Simulation summary

Within transition-state theory on rev-vdW-DF2//r2SCAN+rVV10, CF3COOH adsorbed on amorphous Si<sub>3</sub>N<sub>4</sub> with 4.3 NH<sub>2</sub> and 4.3 NH per 100 Å² of surface (supercell area of 1.16 nm²) (remark: not checked against measurements; one patch of a glass that a learned potential made; the slab has a lower form) is found to have a Arrhenius activation energy of molecular desorption (250 °C) of 0.79 eV, a log10 of the rate constant of molecular desorption in s⁻¹ (150 °C) of 8.0, a log10 of the rate constant of molecular desorption in s⁻¹ (250 °C) of 9.8, a log10 of the rate constant of molecular desorption in s⁻¹ (350 °C) of 11.0 and a log10 of the rate constant of molecular desorption in s⁻¹ (450 °C) of 11.9.
Within transition-state theory on optB88-vdW//r2SCAN+rVV10, tetrakis(dimethylamido)molybdenum adsorbed on a full inhibitor layer of butanethiol (bound by BuSH → C4H9* + S* + ½ H2; 2.7 per nm²) on clean tungsten (110) surface (supercell area of 1.48 nm²) (remark: not checked against measurements; with estimated vibrations) is found to have a Arrhenius activation energy of molecular desorption (250 °C) of 1.07 eV, a log10 of the rate constant of molecular desorption in s⁻¹ (150 °C) of 5.9, a log10 of the rate constant of molecular desorption in s⁻¹ (250 °C) of 8.3 and a log10 of the rate constant of molecular desorption in s⁻¹ (350 °C) of 10.0.
Within transition-state theory on optB88-vdW//r2SCAN+rVV10, bis(ethylcyclopentadienyl)ruthenium adsorbed on a full inhibitor layer of trimethoxy(phenyl)silane (bound by SiPh(OMe)3 → SiC8H11O2* + CH3O*; 1.1 per nm²), less one molecule per cell, on clean TiN (100) facet (supercell area of 1.78 nm²) (remark: not checked against measurements; with estimated vibrations) is found to have a Arrhenius activation energy of molecular desorption (250 °C) of 1.24 eV, a log10 of the rate constant of molecular desorption in s⁻¹ (150 °C) of 3.4, a log10 of the rate constant of molecular desorption in s⁻¹ (250 °C) of 6.3 and a log10 of the rate constant of molecular desorption in s⁻¹ (350 °C) of 8.2.
Within transition-state theory on rev-vdW-DF2//r2SCAN+rVV10, MoCl5 adsorbed on a full inhibitor layer of phenol (bound by phenol + OH* → C6H5O* + H2O; 3.6 per nm²), less one molecule per cell, on a-Al<sub>2</sub>O<sub>3</sub> with a surface OH coverage of 7.2 per nm² (supercell area of 1.11 nm²) (remark: not checked against measurements; one patch of a glass that a learned potential made; the slab has a lower form; with estimated vibrations) is found to have a Arrhenius activation energy of molecular desorption (400 °C) of 1.10 eV, a log10 of the rate constant of molecular desorption in s⁻¹ (250 °C) of 6.9, a log10 of the rate constant of molecular desorption in s⁻¹ (400 °C) of 9.3 and a log10 of the rate constant of molecular desorption in s⁻¹ (550 °C) of 10.8.
H2 adsorbed on amorphous SiO2 with 4.1 OH per nm², carrying the product of O-H* + Mo(PhEt)2 → O-Mo(PhEt)(PhEt·H)* (supercell area of 1.45 nm²) was studied in transition-state theory on HSE06-D3(BJ)//r2SCAN+rVV10 (remark: not checked against measurements; one patch of a glass that a learned potential made; the precursor's own reaction is doubtful; the slab has a lower form), where its Arrhenius activation energy of molecular desorption (250 °C) equals 0.01 eV, its log10 of the rate constant of molecular desorption in s⁻¹ (150 °C) equals 12.7, its log10 of the rate constant of molecular desorption in s⁻¹ (250 °C) equals 12.8, its log10 of the rate constant of molecular desorption in s⁻¹ (350 °C) equals 12.8 and its log10 of the rate constant of molecular desorption in s⁻¹ (450 °C) equals 12.7.
Bis(ethylcyclopentadienyl)ruthenium adsorbed on a full inhibitor layer of acetylacetone (enol) (bound by Hacac + OH* → C5H7O2* + H2O; 3.1 per nm²) on a-Ta<sub>2</sub>O<sub>5</sub> with a surface OH coverage of 4.7 per nm² (supercell area of 1.27 nm²) was studied in transition-state theory on r2SCAN+rVV10 (remark: not checked against measurements; crowded by its periodic images; one patch of a glass that a learned potential made; the slab has a lower form; with estimated vibrations), where its Arrhenius activation energy of molecular desorption (250 °C) equals 0.80 eV, its log10 of the prefactor of molecular desorption in s⁻¹ (250 °C) equals 18.2, its log10 of the rate constant of molecular desorption in s⁻¹ (150 °C) equals 8.7, its log10 of the rate constant of molecular desorption in s⁻¹ (250 °C) equals 10.5 and its log10 of the rate constant of molecular desorption in s⁻¹ (350 °C) equals 11.8.
Within transition-state theory on r2SCAN+rVV10, tetrakis(ethylmethylamido)hafnium adsorbed on clean ruthenium (0001) surface (supercell area of 1.01 nm²) (remark: crowded by its periodic images) is found to have a Arrhenius activation energy of molecular desorption (250 °C) of 3.87 eV, a log10 of the prefactor of molecular desorption in s⁻¹ (250 °C) of 23.8, a log10 of the rate constant of molecular desorption in s⁻¹ (150 °C) of -22.4, a log10 of the rate constant of molecular desorption in s⁻¹ (250 °C) of -13.5, a log10 of the rate constant of molecular desorption in s⁻¹ (350 °C) of -7.6 and a log10 of the rate constant of molecular desorption in s⁻¹ (450 °C) of -3.3.
Within transition-state theory on HSE06-D3(BJ)//r2SCAN+rVV10, tetrakis(dimethylamido)molybdenum adsorbed on a-MoO<sub>3</sub> surface (4.1 OH nm⁻²) representing the native oxide of molybdenum (supercell area of 1.46 nm²) (remark: not checked against measurements; one patch of a glass that a learned potential made) is found to have a Arrhenius activation energy of molecular desorption (250 °C) of 2.86 eV, a log10 of the rate constant of molecular desorption in s⁻¹ (150 °C) of -14.3, a log10 of the rate constant of molecular desorption in s⁻¹ (250 °C) of -7.8, a log10 of the rate constant of molecular desorption in s⁻¹ (350 °C) of -3.4 and a log10 of the rate constant of molecular desorption in s⁻¹ (450 °C) of -0.2.